[r2SCAN] TaMg₂N₃(10-1) slab (space group C2/m), top layer TaMg2N3, then TaMg2N3: tensile surface stress averaged over directions = 3.2 N/m